First-principles data

At the rMS-RPBEl level, the (11-20) face of NbTi2SiC4 (No. 156) (4.9 Å slab) shows a mean density of states in a window of roughly ±0.2 eV centred on EF of 0.213 states/eV per atom.